Simulation summary

monoclinic CsRb5C2O6F2 (space group Pm) was studied in PBEsol (remark: doubtful), where its hole mass (harmonic mean over directions) equals 4.437 m_e.
cubic ordered SrBr0.25Cl1.75 (space group P-43m) was studied in PBEsol+D3(BJ) (remark: doubtful), where its hole mass (harmonic mean over directions) equals 1.066 m_e.